Simulation summary

ZnPd4Ti2Mg (space group R-3m, no. 166), neutral antisite Pd on the Mg sublattice, 32-atom simulation cell
functional: PBEsol
D(E) averaged from about 0.4 eV below to about 0.4 eV above EF: 0.849 states/eV per atom

Ta2Hf5C7 (space group C2/m, no. 12), neutral missing C atom (site 1 of 4), 42-atom simulation cell
functional: PBEsol
D(E) averaged from about 0.4 eV below to about 0.4 eV above EF: 0.233 states/eV per atom

AgSn (space group P6_3/mmc, no. 194)
functional: r2SCAN-L
D(E) averaged from about 0.4 eV below to about 0.4 eV above EF: 0.391 states/eV per atom

NiAs-type SnIr (space group P6_3/mmc, no. 194), Co substitutional on Sn, 8.33% Co-doped
functional: PBEsol
D(E) averaged from about 0.4 eV below to about 0.4 eV above EF: 0.590 states/eV per atom
spin polarisation near the Fermi level: -18.17 %
net magnetic moment of the simulation cell (spin only): 2.834 μ_B
max. atomic spin moment ms: 2.067 μ_B

Al3GaPSb3 (space group R3m, no. 160), neutral missing Ga atom, 32-atom simulation cell
functional: PBEsol
D(E) averaged from about 0.4 eV below to about 0.4 eV above EF: 0.291 states/eV per atom

TiZrTe3 (space group P-1, no. 2), Se substitutional on Te (4-fold site), substituted fraction x = 1/18
functional: PBEsol
D(E) averaged from about 0.4 eV below to about 0.4 eV above EF: 0.685 states/eV per atom

Ru2ZrSi2 (space group I4/mmm, no. 139)
functional: MN12-L
D(E) averaged from about 0.4 eV below to about 0.4 eV above EF: 0.370 states/eV per atom

Hf4SiP (space group P4/mcc, no. 124)
functional: v2-sregTM
D(E) averaged from about 0.4 eV below to about 0.4 eV above EF: 0.387 states/eV per atom